{"formula": "Fm-3m GeTe(110) on F-43m InP(110)", "xc": "r2SCAN+rVV10", "ideal work of separation [J/m^2]": 0.83, "shortest interatomic distance across the interface [Å]": 2.58, "interface dipole [eV]": 0.16}
{"formula": "tetragonal GeO2(110)/cubic AlAs(110) stack", "xc": "r2SCAN+rVV10", "ideal work of separation [J/m^2]": 0.88, "shortest interatomic distance across the interface [Å]": 1.81, "interface dipole [eV]": 1.74}
{"formula": "cubic MgTe2(100)/tetragonal CaO2(001) stack", "xc": "r2SCAN+rVV10", "ideal work of separation [J/m^2]": 0.70, "shortest interatomic distance across the interface [Å]": 1.89, "interface dipole [eV]": 0.31}
{"formula": "K2NiF4-type Ba2ZrS4(001)/monoclinic GdNbO4(110) stack", "xc": "r2SCAN+rVV10", "ideal work of separation [J/m^2]": 1.06, "shortest interatomic distance across the interface [Å]": 2.62, "interface dipole [eV]": 0.03}
{"formula": "F-43m InP(110) on Pna21 CdP2(100)", "xc": "r2SCAN+rVV10", "ideal work of separation [J/m^2]": 0.56, "shortest interatomic distance across the interface [Å]": 2.28, "interface dipole [eV]": 0.43}
{"formula": "RuAl(110)/matlockite-type LaOCl(001) interface", "xc": "r2SCAN+rVV10", "remark": "this method failed a lab check: a work of adhesion's change between two substrates", "ideal work of separation [J/m^2]": 0.56, "adhesion work (no more than twice the surface energy of the metal) [J/m^2]": 0.56, "contact angle (CA) [degrees]": 142}
{"formula": "monoclinic HfS3(001)/cubic YN(100) stack", "xc": "r2SCAN+rVV10", "ideal work of separation [J/m^2]": 0.58, "shortest interatomic distance across the interface [Å]": 3.10, "interface dipole [eV]": 1.11}
{"formula": "Cu(001) on HfO2(001) (baddeleyite structure)", "xc": "r2SCAN+rVV10", "remark": "this method failed a lab check: a work of adhesion's change between two substrates", "ideal work of separation [J/m^2]": 1.23, "adhesion work (no more than twice the surface energy of the metal) [J/m^2]": 1.23, "contact angle (CA) [degrees]": 113}
{"formula": "Pm-3m ScPd3(110) on Pm-3m Rb3AuO(110)", "xc": "r2SCAN+rVV10", "remark": "this method failed a lab check: work of separation", "ideal work of separation [J/m^2]": 1.53}
{"formula": "ferroelectric orthorhombic HfO2(110)/rhombohedral BaTiO3(11-20) stack", "xc": "r2SCAN+rVV10", "ideal work of separation [J/m^2]": 1.83, "shortest interatomic distance across the interface [Å]": 1.95, "interface dipole [eV]": -0.54}
{"formula": "cubic LuMg(100)/tetragonal Ti5Te4(110) stack", "xc": "r2SCAN+rVV10", "ideal work of separation [J/m^2]": 1.67, "shortest interatomic distance across the interface [Å]": 2.86, "contact potential difference [eV]": -0.58}
{"formula": "Ta(110) on NbO(110) (niobium monoxide structure)", "xc": "r2SCAN+rVV10", "ideal work of separation [J/m^2]": 3.91, "adhesion work (no more than twice the surface energy of the metal) [J/m^2]": 3.91, "contact angle (CA) [degrees]": 68, "metal–substrate distance [Å]": 1.52}
{"formula": "NaCl-type PaN(100)/tetragonal SrWO4(001) stack", "xc": "r2SCAN+rVV10", "remark": "this method failed a lab check: work of separation", "ideal work of separation [J/m^2]": 1.34}
{"formula": "hexagonal Ta4AlC3(0001)/tetragonal HgCdTe2(001) [zincblende (100)] stack", "xc": "r2SCAN+rVV10", "remark": "this method failed a lab check: work of separation", "ideal work of separation [J/m^2]": 2.15}
{"formula": "L12 TmIn3(100)/trirutile-type MgTa2O6(100) stack", "xc": "r2SCAN+rVV10", "remark": "this method failed a lab check: work of separation", "ideal work of separation [J/m^2]": 1.60}
{"formula": "rhombohedral Ti8C5(01-12)/hexagonal Ru2B3(10-10) stack", "xc": "r2SCAN+rVV10", "ideal work of separation [J/m^2]": 4.84, "shortest interatomic distance across the interface [Å]": 1.48, "contact potential difference [eV]": -1.28}